Simulation summary

rVV10 predicts that As3 I4 P1 Te4 (No. 156) (+2.4% axial strain in the [1-100] direction) has an energy relative to the unstrained cell of 2.727 meV/atom and a uniaxial stress, positive in tension of 1.124 GPa.

HSE predicts that Br4 Fr1 K3 (No. 65) has a formation energy of -1.90 eV/atom.

PET-OMat-S (machine-learned potential) gives Bi2 Ga3 In1 P2 (No. 6) a lowest optical phonon at the zone centre (negative if imaginary) of 22.55 cm⁻¹.

PBEsol+DMFT gives P1 Pd2 (No. 225) (fixed Cu2P cell) a largest lasting moment of a d shell in the paramagnet of 0.015 μB, a largest instantaneous moment of a d shell of 0.803 μB and a mass enhancement of the quasiparticles of 1.032.

PET-OMat-S (machine-learned potential) predicts that Al1 As1 In2 P2 (No. 156) (+0.5% biaxial strain parallel to (0001)) has a volume of 25.6 Å³/atom.

optPBE-vdW gives davemaoite (calcium metasilicate) (No. 221) a computed band gap of 3.57 eV.

HSE12 predicts that Hf1 N2 O1 Ti1 (No. 107) (-0.8% biaxial strain parallel to (110)) has a computed smallest direct gap of 2.809 eV.

AM05 gives V4Mo3 (R-3m) a computed band gap of 0.00 eV.

TPSS gives calcium ruthenium trioxide (No. 63) (remark: doubtful: a missing or small moment may come from starting with too little spin, or none) a density of states within about 0.2 eV of the Fermi level of 0.598 states/eV per atom.

r²SCAN predicts that RbAu5 (P6/mmm) has a resistivity from phonons at 300 K (in the basal plane) of 21.53 μΩ cm, a resistivity from phonons at 300 K (along c) of 9.301 μΩ cm, an electron-phonon coupling constant λ of 0.357 and an electrons' mean free path at 300 K of 13.05 nm.

rev-vdW-DF2 predicts that Ba4 S5 Se3 Si2 (No. 1) (remark: doubtful: it includes the strain energy of another functional's geometry) has a formation energy of -1.66 eV/atom.

r²SCAN gives Mg2Zn3SeTe4 (R3m) a density of 4.760 g/cm³, a mean distance to the nearest neighbour of 2.633 Å, a lattice constant a of 4.346 Å, a lattice constant c of 53.36 Å and a mean distance from the Mg site to its 4 nearest neighbours of 2.681 Å.

r²SCAN gives Cu2 Mg3 Ni1 Y6 (No. 65) (+0.5% biaxial strain parallel to (010)) a density of states within about 0.4 eV of the Fermi level of 0.703 states/eV per atom, an energy relative to the unstrained cell of 0.238 meV/atom and a mean in-plane stress, positive in tension of 0.387 GPa.

HSE gives Ge5 Si2 Sn1 (No. 35) (+4.5% biaxial strain parallel to (001)) an energy relative to the unstrained cell of 37.25 meV/atom and a mean in-plane stress, positive in tension of 5.269 GPa.

GGA-PBEsol predicts that Al1 Ga1 Se3 (No. 9) has a longitudinal speed of sound in a polycrystal of 3.341 km/s, a transverse speed of sound in a polycrystal of 1.913 km/s and an elastic Debye temperature of 210.0 K.

HSE06+D3(BJ) gives Bi2 S1 Sb2 Se1 Te4 (No. 8) (-2% axial strain in the [001] direction) a computed band gap of 0.81 eV.